Formula	Symmetry	Case	Functional	Result
S4 Se6 Sn4 V1	No. 156	-	LDA	density of states within about 0.4 eV of the Fermi level 0.319 states/eV per atom; spin polarisation near the Fermi level 55.30 %; largest spin moment on one atom 1.302 μB
Pt8Cd	I4/mmm	-	PET-MAD-S 1.6 (machine-learned potential)	lowest optical phonon at the zone centre (negative if imaginary) 81.94 cm⁻¹
Cu1 H1	No. 186	-2.4% biaxial strain in the (0001) plane	LDA	energy relative to the unstrained cell 4.551 meV/atom; mean in-plane stress, positive in tension -4.114 GPa
In2 O1	No. 74	-	r2SCAN	volume 19.3 Å³/atom